DFT results

formula, symmetry, observed, functional, remark, result
BaMnTaO₅, No. 12, -, r2SCAN+U, -, ρ_calc 7.41 g cm⁻³; decomposition energy (negative if stable) 20 meV per atom
Er(OH)Se, P21/m, -, r2SCAN+rVV10, 4f moments left out, magnetic moment per atom 0.00 μ_B/atom
CoSnWO₆, No. 13, -, r2SCAN+U+rVV10, -, magnetic moment per atom 0.00 μ_B/atom
Al₄GeO₈, No. 14, Al4GeO8 (phase not stated): density 3.63 g/cm³, HSE06, -, calculated smallest valence-to-conduction band separation at the same k-point 5.94 eV; ρ_calc 4.57 g cm⁻³; decomposition energy (negative if stable) 40 meV per atom
CoMn₂O₅, No. 2, -, r2SCAN+U, -, enthalpy of formation -1.72 eV atom⁻¹
YVS3, C2/m, -, r2SCAN+rVV10, -, enthalpy of formation -1.73 eV atom⁻¹
C₂₈H₂O₁₀N₂₈S₄, No. 2, -, HSE06+D3, -, calculated bandgap 3.38 eV
Ni₃Mo₈N₁₂, No. 162, -, r2SCAN, the magnetic order is undecided, maximum local moment m_max 1.36 μ_B; saturation magnetization 0.09 T; absolute spin polarisation at the Fermi level 45 %; ferromagnetic stabilization energy relative to the lowest competing magnetic order -95 meV per magnetic atom
Bi₂SiSe₅, No. 2, -, r2SCAN+rVV10, -, enthalpy of formation -0.45 eV atom⁻¹
Al2HfTe5, Cmcm, -, r2SCAN+rVV10, -, enthalpy of formation -0.65 eV atom⁻¹
NaSr₂Ni₂O₆, No. 15, -, r2SCAN+U, -, enthalpy of formation -1.84 eV atom⁻¹
K₃SmSb₂, No. 72, -, HSEsol, -, ρ_calc 3.38 g cm⁻³; decomposition energy (negative if stable) 54 meV per atom
LiNbCrB₆, No. 194, -, r2SCAN, -, magnetic moment per atom 0.00 μ_B/atom
Ta₂ReSi(100) surface, No. 133, -, r2SCAN, -, specific surface energy 2.94 J m-2
GaPO₄, No. 80, -, r2SCAN, -, shear modulus of elasticity 13 GPa; modulus of elasticity 33 GPa
NaLi₃Sr₂S₄, No. 129, -, r2SCAN+rVV10, -, ρ_calc 2.77 g cm⁻³; decomposition energy (negative if stable) 24 meV per atom; cohesive energy E_c 4.07 eV atom⁻¹